First-principles data

We ran scalar-relativistic r²SCAN on a neutral Mn atom interacting with a neutral Br atom in vacuum (lowest electronic state identified) and found that its highest occupied orbital energy (0.6 Å apart) is -4.37 eV, its highest occupied orbital energy (0.7 Å apart) is -4.48 eV, its highest occupied orbital energy (0.8 Å apart) is -4.81 eV, its highest occupied orbital energy (0.9 Å apart) is -4.56 eV, its highest occupied orbital energy (1 Å apart) is -4.64 eV and its highest occupied orbital energy (1.1 Å apart) is -4.92 eV.
We ran scalar-relativistic r²SCAN on an isolated pair of neutral Zn and Cd atoms (lowest electronic state found) and found that its highest occupied orbital energy (1.4 Å apart) is -3.96 eV, its highest occupied orbital energy (1.5 Å apart) is -4.13 eV, its highest occupied orbital energy (1.6 Å apart) is -4.20 eV, its highest occupied orbital energy (1.8 Å apart) is -4.34 eV, its highest occupied orbital energy (2 Å apart) is -4.47 eV and its highest occupied orbital energy (2.2 Å apart) is -4.61 eV.
When an isolated pair of neutral Ar and Ag atoms (lowest electronic state found) is calculated with scalar-relativistic r²SCAN, the highest occupied orbital energy (0.25 Å apart) is -7.11 eV, the highest occupied orbital energy (0.3 Å apart) is -7.03 eV, the highest occupied orbital energy (0.35 Å apart) is -6.82 eV, the highest occupied orbital energy (0.4 Å apart) is -4.56 eV, the highest occupied orbital energy (0.45 Å apart) is -1.25 eV and the highest occupied orbital energy (0.5 Å apart) is -2.08 eV.
We ran scalar-relativistic r²SCAN on a neutral Cl atom interacting with a neutral Ca atom in vacuum (lowest electronic state identified) and found that its highest occupied orbital energy (1.6 Å apart) is -3.03 eV, its highest occupied orbital energy (1.8 Å apart) is -3.19 eV and its highest occupied orbital energy (2 Å apart) is -3.41 eV.
When a neutral Mn atom interacting with a neutral Sr atom in vacuum (lowest electronic state identified) is calculated with scalar-relativistic r²SCAN, the highest occupied orbital energy (1.2 Å apart) is -3.93 eV, the highest occupied orbital energy (1.3 Å apart) is -3.17 eV, the highest occupied orbital energy (1.4 Å apart) is -2.64 eV, the highest occupied orbital energy (1.5 Å apart) is -2.29 eV, the highest occupied orbital energy (1.6 Å apart) is -2.96 eV and the highest occupied orbital energy (1.8 Å apart) is -3.43 eV.
When a neutral Ni atom interacting with a neutral As atom in vacuum (lowest electronic state identified) is calculated with scalar-relativistic r²SCAN, the highest occupied orbital energy (1.2 Å apart) is -5.18 eV, the highest occupied orbital energy (1.3 Å apart) is -5.01 eV, the highest occupied orbital energy (1.4 Å apart) is -4.87 eV, the highest occupied orbital energy (1.5 Å apart) is -4.81 eV, the highest occupied orbital energy (1.6 Å apart) is -4.79 eV and the highest occupied orbital energy (1.8 Å apart) is -4.81 eV.
We ran scalar-relativistic r²SCAN on a neutral V atom interacting with a neutral Cu atom in vacuum (lowest electronic state identified) and found that its highest occupied orbital energy (1.1 Å apart) is -3.95 eV, its highest occupied orbital energy (1.2 Å apart) is -3.76 eV, its highest occupied orbital energy (1.3 Å apart) is -3.58 eV, its highest occupied orbital energy (1.4 Å apart) is -3.44 eV, its highest occupied orbital energy (1.5 Å apart) is -3.19 eV and its highest occupied orbital energy (1.6 Å apart) is -2.97 eV.
When a neutral Rb atom interacting with a neutral Hg atom in vacuum (lowest electronic state identified) is calculated with scalar-relativistic r²SCAN, the highest occupied orbital energy (0.35 Å apart) is -4.65 eV, the highest occupied orbital energy (0.4 Å apart) is -2.26 eV, the highest occupied orbital energy (0.45 Å apart) is -2.34 eV, the highest occupied orbital energy (0.5 Å apart) is -3.03 eV, the highest occupied orbital energy (0.6 Å apart) is -3.29 eV and the highest occupied orbital energy (0.7 Å apart) is -2.93 eV.
We ran scalar-relativistic r²SCAN on a neutral Ag atom interacting with a neutral Te atom in vacuum (lowest electronic state identified) and found that its highest occupied orbital energy (1.4 Å apart) is -5.62 eV, its highest occupied orbital energy (1.5 Å apart) is -5.44 eV, its highest occupied orbital energy (1.6 Å apart) is -5.32 eV, its highest occupied orbital energy (1.8 Å apart) is -5.18 eV, its highest occupied orbital energy (2 Å apart) is -5.10 eV and its highest occupied orbital energy (2.2 Å apart) is -5.05 eV.
When a neutral Mg atom interacting with a neutral Cs atom in vacuum (lowest electronic state identified) is calculated with scalar-relativistic r²SCAN, the highest occupied orbital energy (3 Å apart) is -1.81 eV, the highest occupied orbital energy (3.25 Å apart) is -2.24 eV, the highest occupied orbital energy (3.5 Å apart) is -2.27 eV and the highest occupied orbital energy (3.75 Å apart) is -2.30 eV.
We ran scalar-relativistic r²SCAN on a neutral Ag atom interacting with a neutral La atom in vacuum (lowest electronic state identified) and found that its highest occupied orbital energy (2.4 Å apart) is -3.04 eV.
We ran scalar-relativistic r²SCAN on a neutral Br atom interacting with a neutral Pb atom in vacuum (lowest electronic state identified) and found that its highest occupied orbital energy (0.35 Å apart) is -4.49 eV, its highest occupied orbital energy (0.4 Å apart) is -2.98 eV, its highest occupied orbital energy (0.45 Å apart) is -3.00 eV, its highest occupied orbital energy (0.5 Å apart) is -2.97 eV, its highest occupied orbital energy (0.6 Å apart) is -3.28 eV and its highest occupied orbital energy (0.7 Å apart) is -2.77 eV.